formula	symmetry	system	functional	result
MgLaY	I4mm	-	PBEsol	single-crystal elastic constant C13 34.95 GPa; single-crystal elastic constant C33 41.40 GPa; single-crystal elastic constant C44 38.33 GPa; polycrystalline Poisson's ratio ν (Hill average) 0.283; polycrystalline longitudinal sound velocity 3.677 km/s; speed of sound (shear waves, polycrystal) 2.023 km/s
ZrS2I2	C2/m	sheet, 1 layer	rVV10	cleaving energy 0.25 J m⁻²